TiMoS3Se in P3m1, niobium dopant on a titanium site, 1 out of 4 by GFN1-xTB (tight binding) (remark: doubtful: it relaxed to a cell whose proportions differ from the given one's by over 8%) -> density of states within about 0.4 eV of the Fermi energy 0.398 states/eV per atom
rock-salt CaO in Fm-3m, (001) surface, 4.8 Å film by HSE06@PBE -> ionization energy 5.18 eV
hcp Ir (0001) surface in P63/mmc, slab thickness = 15.6 Å by PBE -> density of states within about 0.2 eV of the Fermi energy 1.302 states/eV per atom
Ta6NiZn in Pm-3, Mg substituting for Zn, 1 in 4 by PBEsol -> substitution energy 1.11 eV
In3Ga5Te3Se5 in P3m1, neutral selenium monovacancy (site 1 of 5), 48-atom cell, chemical potentials of the pure elements by PBE+D3(BJ) -> ΔE_f 3.07 eV
beta-Mn2V2O7 in C2/m by PBE -> minimum nearest-neighbour distance 1.735 Å
BaSrZrNbO6 in F-43m, neutral strontium on the barium site, supercell size: 40 atoms by PBE (remark: doubtful) -> density of states within about 0.4 eV of the Fermi energy 0.195 states/eV per atom
intermetallic MoRu3 in P63/mmc by PBEsol -> V/N 13.8 Å3/atom
lithium silver fluoride LiAgF4 in P21/c, (001) slab, slab thickness = 8.1 Å by HSE06@PBE -> calculated minimum direct band gap 3.257 eV
ZrGe2SiO8 (100) surface in Cmmm, slab thickness = 9.3 Å by PBE -> ionization energy 6.83 eV
silver copper indium sulfide AgCuIn2S4 in I-4, (100) slab, slab thickness = 8.4 Å by PBEsol -> EA 4.27 eV
D03 Fe3Si, arsenic dopant on a silicon site, 1 out of 8 by LDA -> density of states within about 0.4 eV of the Fermi energy 0.968 states/eV per atom, total spin moment per cell 32.49 Bohr magnetons, largest local magnetic moment (spin contribution) 2.315 Bohr magnetons
In2GaSeS3 in P3m1, 2D sheet, 1-layer by rev-vdW-DF2 -> density of states within about 0.2 eV of the Fermi energy 0.424 states/eV per atom
hafnium titanium nitride HfTiN in Cmmm by PBEsol -> a-axis length 6.948 Å, lattice parameter b 7.491 Å, c lattice constant 3.122 Å, mass per unit volume 9.824 g/cm3, average nearest-neighbor distance 2.119 Å, minimum nearest-neighbour distance 2.084 Å
intermetallic NiCuIn in P3m1 by PET-OMat-S (machine-learned potential) -> C11 188.9 GPa, C12 105.8 GPa, C13 78.66 GPa, C33 199.1 GPa, C44 15.87 GPa
fcc Al (110) surface, slab thickness = 7.1 Å by PBEsol -> surface formation energy 1.12 J/m^2 [measured: Al (Fm-3m): mean surface energy 0.98 J/m²]
ZrSSe in Imma, phosphorus dopant on a selenium site, 1 out of 8 by MACE-MPA-0 (machine-learned potential) -> substitution energy 1.72 eV
Sb2Se2Te in R-3m, 2D sheet, 1-layer by PBE0@PBE -> calculated E_gap 1.87 eV
indium gallium nitride InGaN2 in P3m1, neutral nitrogen monovacancy (next to 3 Ga and 1 In), 36-atom cell, chemical potentials of the pure elements by PET-OMat-S (machine-learned potential) -> ΔE_f 1.97 eV
fluorite-type AuGa2, neutral gallium on the gold site, 24-atom simulation cell, Ga-rich chemical potentials by r²SCAN -> ΔE_f 0.10 eV
GeBi2Te4 in R-3m, sheet, 1 layer by vdW-DF-cx -> ionization energy 5.36 eV
face-centered cubic Ti by WC -> density of states within about 0.4 eV of the Fermi energy 1.633 states/eV per atom
intermetallic MnCoPt3Ni3 in P4mm by LAK -> density of states within about 0.4 eV of the Fermi energy 0.552 states/eV per atom, DOS spin polarization near E_F -43.08 %, largest local magnetic moment (spin contribution) 3.941 Bohr magnetons
barium iron niobium oxide Ba2FeNbO6 in P4/mmm by HSEsol (remark: not the ground state) -> largest local magnetic moment (spin contribution) 4.038 Bohr magnetons